Simulation summary

According to r²SCAN+rVV10, a cubic Ta(110)/cubic CaS(100) junction (remark: this method failed a lab check: work of separation) has an interface separation energy of 1.22 J/m².